crystal, symmetry, case, theory, remark, swap energy ΔE_swap for two nearby atoms [eV]
cubic YPd2In, Fm-3m, "In–Y antisite pair, charge: 0", DFT (r2SCAN), -, 1.22
Sr-åkermanite (distrontium magnesium disilicate), -, "Mg–Si antisite pair, charge: 0", DFT (r2SCAN), -, 2.79
cubic Co2ZrAl, Fm-3m, "Al–Zr antisite pair, charge: 0", DFT (r2SCAN), -, 2.13
delafossite AgScO2, -, "Ag–Sc antisite pair, charge: 0", DFT (r2SCAN), -, 5.05
La3Mn4Sn4, Immm, "Mn and Sn on each other's sites, charge: 0", DFT (r2SCAN), -, 1.63
monoclinic Cu2SiS3, Cc, "Cu and Si on each other's sites, charge: 0", DFT (r2SCAN), -, 2.18
cubic Li2CdPb, Fm-3m, "Cd–Pb antisite pair, charge: 0", DFT (r2SCAN), -, 0.26
hexagonal BaGeTeO6, P-6c2, "Ge–Te antisite pair, charge: 0", DFT (r2SCAN), -, 1.28
tetragonal V3As2, P4/m, "As–V antisite pair, charge: 0", DFT (r2SCAN), -, 4.21
rhombohedral dibismuth triselenide, R-3m, "Bi–Se antisite pair, charge: 0", r2SCAN+rVV10, -, 2.26
cubic CrRh3, Pm-3m, "Cr–Rh antisite pair, charge: 0", DFT (r2SCAN), -, 0.75
orthorhombic perovskite neodymium gallium oxide, -, "Ga–Nd antisite pair, charge: 0", DFT (r2SCAN), "ends as another defect, in which an exchanged atom lies far from the site that it was given", 4.39